{"compound": "reaction Ru(C2H5)Cp(CO)2* → Ru(C2H4)Cp(CO)2* + H* on Ru(10-15) precovered with 8.9 O per nm²", "system": "supercell area of 1.69 nm²", "method": "harmonic transition-state theory on optB88-vdW//rev-vdW-DF2", "remark": "the same calculation in rev-vdW-DF2 missed its lab check on clean surfaces' barriers; the layer rearranges into a higher form than its reference, and a lower one may exist; the layer has a lower arrangement that the search missed; the search may have missed a lower arrangement of the layer; may be too fast, as any rise to the separated fragments isn't counted; further bonds break past the saddle", "200 °C forward rate constant, log10(k/s⁻¹)": -2.5, "300 °C forward rate constant, log10(k/s⁻¹)": 0.1, "400 °C forward rate constant, log10(k/s⁻¹)": 2.0}
{"compound": "*(CH3)3CNH2 → *(CH3)3CNH + *H on CO*-precovered Mo(110), 10.7 CO* nm⁻²", "system": "supercell area of 1.12 nm²", "method": "harmonic transition-state theory on optB88-vdW//rev-vdW-DF2", "remark": "the same calculation in rev-vdW-DF2 missed its lab check on clean surfaces' barriers; may be too fast, as any rise to the separated fragments isn't counted", "200 °C forward rate constant, log10(k/s⁻¹)": -4.1, "300 °C forward rate constant, log10(k/s⁻¹)": -1.5, "400 °C forward rate constant, log10(k/s⁻¹)": 0.3, "log10(reaction probability per collision from the gas) at 300 °C, site blocking by the layer ignored": -13.2}
{"compound": "the reaction Ir(EtCp)* + O* → Ir* + cyclo[C(CH2CH3)(O)CHCHCHCH]* on Ir(211)", "method": "harmonic transition-state theory on r2SCAN+rVV10//rev-vdW-DF2", "remark": "the same calculation in rev-vdW-DF2 missed its lab check on barriers; an adsorbate's ring lies on the surface, and has nearly left its metal; the saddle is only one stage's, and another may be higher; DFT didn't follow the whole path", "base-10 logarithm of the per-site forward rate constant in s⁻¹ at 200 °C and unit coverages": -19.4, "base-10 logarithm of the per-site forward rate constant in s⁻¹ at 300 °C and unit coverages": -13.9, "base-10 logarithm of the per-site forward rate constant in s⁻¹ at 400 °C and unit coverages": -10.1}
{"compound": "Rh(CH3)(PF3)2* → Rh(PF3)2* + CH3* on Rh(100)", "method": "harmonic transition-state theory on r2SCAN+rVV10//rev-vdW-DF2", "remark": "the same calculation in rev-vdW-DF2 missed its lab check on barriers; a bond is so stretched that an adsorbate may be little more than its pieces; the barrier may be far too high, as the path may not begin at the reactant's lowest pose", "200 °C forward rate constant, log10(k/s⁻¹)": 9.4, "300 °C forward rate constant, log10(k/s⁻¹)": 10.0, "400 °C forward rate constant, log10(k/s⁻¹)": 10.4}